Calculated properties

Sr2TiSnO6 (space group P4/mmm); rVV10; calculated smallest direct gap: 2.991 eV
In6P5As (space group C222), (001) biaxial strain, ε = +1%; GFN1-xTB (tight binding); volume: 27.0 Å³/atom
Ru2GeSi (space group Pmn21), +0.5% biaxial strain in the (001) plane; DFT (PBEsol); longest distance from Ru to its first shell of neighbours: 2.526 Å; strain normal to the (001) plane: -0.419 %
Zn5HgS6 (space group P3m1); DFT (PBEsol); hole mass (harmonic mean over directions): 0.518 m_e
ordered CsTa0.5Nb0.5O3 (space group Pmm2), ε_biax = -3.6% in the (001) plane, all other strains zero; HSE06@PBE; calculated band gap: 3.95 eV
MgHfOs2C4 (space group P4mm); DFT (PBE); formation energy: 0.36 eV/atom
Ba2TiMoO6 (space group I4/mmm), cell parameters taken from Sr2TiMoO6; DFT (PBEsol); mean distance to the nearest neighbour: 2.122 Å; mean distance from the Ba site to its 12 nearest neighbours: 2.772 Å
Mo2Se3S, sheet; PET-MAD-S 1.6 (machine-learned potential); lowest optical phonon at the zone centre (negative if imaginary): 109.3 cm⁻¹
BaCrSb2 (space group I4/mmm), uniaxial strain ε = +1.5% along [001]; DFT (PBE); density of states within about 0.2 eV of the Fermi level: 0.728 states/eV per atom; largest spin moment on one atom: 3.285 μB; energy relative to the unstrained cell: 0.642 meV/atom; uniaxial stress, positive in tension: 0.569 GPa
Pb2HfSnO6 (space group Pmm2), (010) biaxial strain, ε = +1%; PET-OMat-S (machine-learned potential); energy relative to the unstrained cell: 2.085 meV/atom; mean in-plane stress, positive in tension: 2.236 GPa
Fe2NiCu (space group Cm); DFT (PBEsol); magnetic moment: 1.43 μB/atom
SrCu2As2 (space group P-3m1), (0001) biaxial strain, ε = -1.2%; r2SCAN meta-GGA; strain normal to the (0001) plane: 1.241 %